DFT results

Si(100)-2×1 with the dangling bond of every dimer atom saturated by one F, etch step (*Si)2(*SiF)SiF + F2(g) → (*Si)2SiF2 + *SiF2 (F2 breaking the Si-Si dimer bond; biaxially strained by -2%), 1.14 nm² surface cell by rev-vdW-DF2//r2SCAN+rVV10 (remark: not checked against measurements) → reaction energy ΔEr (product relative to isolated reactants) -7.84 eV
cyclo[C(C)CHCHCHCH]* + * → cyclo[C(C)CCHCHCH]* + H* over Rh(111) by RPBE//rev-vdW-DF2 (remark: not checked against measurements) → energy of reaction with all species adsorbed separately 0.45 eV
the reaction MoNCl4* + H* → MoNCl3* + HCl* on Mo/N-terminated β-Mo2N(001) by RPBE//rev-vdW-DF2 (remark: this method puts whole depositions too far uphill) → energy of reaction with all species adsorbed separately 0.91 eV
reaction HF* + O* → OH* + F* on Mo(111) by optB88-vdW//rev-vdW-DF2 (remark: not checked against measurements) → energy of reaction with all species adsorbed separately -1.00 eV
7 at.% F-doped silica glass (SiOF) modeled as Si36F8O68, reaction Si-O + HCl → Si-Cl + H-O of one molecule with one Si-O bond, one scissile bond of 1.62 Å selected for a low-lying transition state, with 4 O around the target Si and 2 Si around the leaving O, whose other bond is at 131° to it by PBE0-D3(BJ) on r2SCAN+rVV10 geometries (remark: the same calculation in r2SCAN+rVV10 missed its lab check on reaction energies; the glass is a bond-switching model) → E(product) − E(empty glass) − E(free molecule) 0.73 eV
chlorine abstraction from adsorbed Al(N(CH3)2)2Cl by the aluminum/cobalt-terminated (110) face of CoAl to leave Al(N(CH3)2)2 and Cl on the surface by optB88-vdW//rev-vdW-DF2 (remark: this method puts whole depositions too far uphill) → energy of reaction with all species adsorbed separately 0.18 eV
step in which adsorbed CCHCH2CHCCH2CH2CHO and adsorbed O react to give adsorbed CCHCH2CCCH2CH2CHO and adsorbed OH on Ru(0001) by RPBE//rev-vdW-DF2 (remark: not checked against measurements) → energy of reaction with all species adsorbed separately -0.10 eV
the reaction Ti(CH3CH(CH2)CH3)CpCl2* + H* → TiCpCl2* + CH3CH(CH3)CH3* on Al-terminated Al3Ti(110) by optB88-vdW//rev-vdW-DF2 (remark: this method puts whole depositions too far uphill) → energy of reaction with all species adsorbed separately -1.38 eV
elementary step SiHF3* + * → SiF3* + H* on Ir(111) by r2SCAN+rVV10//rev-vdW-DF2 (remark: not checked against measurements) → energy of reaction with all species adsorbed separately -1.77 eV
SiH2N(CH3)2 dissociation into N(CH3)2 and SiH2 on the Si-terminated (011) surface of IrSi (lattice axes b < a < c) by RPBE//rev-vdW-DF2 (remark: not checked against measurements) → energy of reaction with all species adsorbed separately 0.22 eV
Pt(CH3)2(CO)2 dissociation into Pt(CH3)(CO)2 and CH3 on the Si-terminated (011) surface of PtSi (lattice axes b < a < c) by r2SCAN+rVV10//rev-vdW-DF2 (remark: this method puts whole depositions too far uphill) → energy of reaction with all species adsorbed separately -1.62 eV
amorphous Si2N2O with 1.7 NH2, 3.4 OH and 3.4 NH per nm², reaction O-H* + HfCl4 → O-HfCl3* + HCl, 1.18 nm² cell by rev-vdW-DF2//r2SCAN+rVV10 (remark: not checked against measurements; its edge-sharing tetrahedra may be unusually reactive; one patch of a glass that a learned potential made; the adsorbed by-product has given its proton to another atom; the slab has a lower form) → ΔE, separated reactants → adsorbed products -0.95 eV, ΔE_des (gaseous product) 0.66 eV